Simulation summary

Crystal	Symmetry	System	Method	Remark	Result	lab value
bridgmanite (magnesium metasilicate)	Pnma, orthorhombic	-	r²SCAN	-	density ρ 4.10 g/cm^3; formation energy with respect to competing phases 201 meV per atom; cohesive energy (E_coh) 5.85 eV per atom	density = 4.108 g/cm³ (orthorhombic perovskite, single crystal, 298 K)
Cu2MnSiS4	Pmn2_1, orthorhombic	-	Boltzmann equation in r2SCAN	without scattering by spins	κL,max/κL,min at room temperature (r2SCAN, BTE) 1.25; 300 K lattice thermal conductivity (LTC) in the lowest-κ direction from r2SCAN Boltzmann transport calculations 4.03 W/m·K; isotropic average of the lattice thermal conductivity at room temperature at the r2SCAN level 4.54 W/m·K	-
Sm3(BO3)S3	P-1, triclinic	-	r²SCAN	-	r2SCAN-BTE phonon thermal conductivity at room temperature, maximised over all directions 3.75 W/m·K	-
HgBeS2	I-42d, tetragonal	-	HSE	-	κ_lat (a axis, 300 K, HSE06 BTE) 2.89 W/m·K; κL along b at room temperature (BTE, HSE06) 2.89 W/m·K; κL,c (300 K, BTE, HSE06) 2.34 W/m·K; phonon mean free path at 50% cumulative lattice thermal conductivity at room temperature (BTE, HSE06) 44.1 nm; orientation-averaged phonon thermal conductivity at room temperature excluding phonon-isotope scattering (BTE with the HSE06 hybrid functional) 2.72 W/m·K; four-phonon scattering fraction for heat-carrying phonons at room temperature (BTE, HSE06) 20.1 %	-
YGG	Ia-3d, cubic	-	r²SCAN	-	maximum phonon frequency ω_max at the Gamma point (no NAC) 750 cm⁻¹	-
SrZn2As2	P-3m1, trigonal	-	r²SCAN	-	modulus of rigidity 38 GPa; tensile modulus 95 GPa	-
Tb3OsCl3	P2_1/m, monoclinic	-	r²SCAN	-	width of the energy window where the principal components of Re ε differ in sign 0.48 eV; C* (CIE L*C*h) 9; CIE L* 64; redness (a*) -6; b* 5.8; α_sol (flat surface) 70 %	-
PbZrO4	I4_1/a, tetragonal	-	r2SCAN's bands fitted to HSE06's (with spin-orbit coupling)	-	energy gap Eg of the band structure used, at the HSE06+SOC level 2.97 eV	-
Cr3MnAl2	P4/mmm, tetragonal	-	r²SCAN	-	modulus of rigidity 96 GPa; tensile modulus 215 GPa	-
Gd2Co2Al	Immm	-	r2SCAN+DMFT at 600 K with a fixed double counting	with mostly assumed scattering	paramagnetic DMFT electronic thermal conductivity at 600 K 23.2 W/m·K	-
Mg2HgZn2Se5	I-4m2, tetragonal	-	strained cells' levels (r2SCAN, without spin-orbit coupling)	-	valence-band deformation potential 1.9 eV	-
Nb3Mo	Fm-3m	-	GGA-PBEsol	-	electrical resistivity at 300 K 9.6 uOhm cm	-
barylite-1O (BaBe2Si2O7)	-	-	HSE	-	κ_lat (a axis, 300 K, HSE06 BTE) 4.06 W/m·K; κL along b at room temperature (BTE, HSE06) 5.14 W/m·K; κL,c (300 K, BTE, HSE06) 5.23 W/m·K; phonon mean free path at 50% cumulative lattice thermal conductivity at room temperature (BTE, HSE06) 7.9 nm; orientation-averaged phonon thermal conductivity at room temperature excluding phonon-isotope scattering (BTE with the HSE06 hybrid functional) 4.86 W/m·K; four-phonon scattering fraction for heat-carrying phonons at room temperature (BTE, HSE06) 5.8 %	-
Ag2InAlTe4	I-4, tetragonal	-	r²SCAN	-	bulk elastic modulus 44 GPa	-
Ga2SiO4F2	Pnma, orthorhombic	temperature: 300, mass of: Si, mass: 72.6	Boltzmann equation in r2SCAN, with Si's mass set to 72.6	-	relative coherence contribution to the lattice thermal conductivity at room temperature (BTE, r2SCAN, one element's mass changed) 3.91 %; four-phonon contribution to the total scattering rate of heat-carrying phonons at room temperature with one element's mass modified (BTE, r2SCAN) 3.3 %; phonon mean free path at 50% cumulative lattice thermal conductivity at room temperature (BTE, r2SCAN, one element's mass changed) 108.4 nm; κph,a (300 K, r2SCAN BTE, modified mass for one atomic species) 14.02 W/m·K; b-direction κph at room temperature from the Peierls–Boltzmann equation at the r²SCAN level, with one element assigned a different atomic mass 12.21 W/m·K; c-axis lattice thermal conductivity at room temperature from the Boltzmann transport equation in r2SCAN with the atomic mass of one element altered 13.57 W/m·K	-
KGaSb4	Pnma	-	Boltzmann equation in r2SCAN+rVV10	-	relative coherence contribution to the lattice thermal conductivity at room temperature (BTE, r2SCAN) 4.58 %; κL,max/κL,min at room temperature (r2SCAN, BTE) 4.58; 300 K lattice thermal conductivity (LTC) in the lowest-κ direction from r2SCAN Boltzmann transport calculations 0.73 W/m·K; mean phonon Γ/ω at room temperature (r2SCAN BTE) 1.47 %; isotropically averaged lattice contribution to the thermal conductivity at room temperature (vdW-corrected r2SCAN) 1.63 W/m·K	-